According to r2SCAN+U, FeAlRh2O6 (space group P-6m2) has an energy relative to competing phases of 15 meV atom⁻¹.
According to r2SCAN+U, O$_6$OsScTi (space group P1) has a magnetic moment per atom of 0.00 Bohr magnetons per atom.
At the r2SCAN level, Zr5TiN2 (space group P2/m) shows a magnetic moment per atom of 0.00 Bohr magnetons per atom.
At the r2SCAN+rVV10 level, CaI$_2$ (space group P4$_2$/mnm) shows a magnetic moment per atom of 0.00 Bohr magnetons per atom.
At the r2SCAN level, the Au$_4$MnSc (112) surface (space group P4/mmm) shows an E$_{vac}$ − E$_F$ of 3.88 eV.
At the r2SCAN level, cubic perovskite SrCrO3 (space group Pm-3m) shows a volume per atom of 11.1 Å³/atom.
According to r2SCAN, Ga$_2$O$_5$Zn$_2$ (space group I4/mmm) has a crystallographic density D$_x$ of 5.42 g/cm^3, an energy relative to competing phases of 254 meV atom⁻¹ and a cohesive energy of the solid of 4.21 eV per atom.
According to r2SCAN+rVV10, SSnZn (space group C2/m) has a volume per atom of 22.6 Å³/atom.
According to r2SCAN, Ge$_3$N$_5$Ti (space group R3m) (remark: the magnetic order is undecided) has a maximum on-site magnetic moment of 0.48 μB, a magnetic polarization J of 0.10 T, a magnitude of the spin polarisation P at the Fermi energy of 3 % and an energy by which FM order is favored over the best competing order of 0.0 meV per magnetic atom.
According to phonons alone in PBEsol, with the spins held in order, at 300 K, Ni$_4$PdPt (space group Amm2) has an electron-phonon resistivity ρ$_e$-ph at T = 300 K of 4.21 uOhm cm and a phonon-limited electron mean free path at 300 K of 39.6 nm.
At the r2SCAN level, AsRh$_4$Te$_3$ (space group Pmm2) shows a calculated energy gap of 0.00 eV.
At the r2SCAN level, the (011) surface of Sc2SbSe (space group Pmmn) shows a surface energy of 0.84 J/m^2.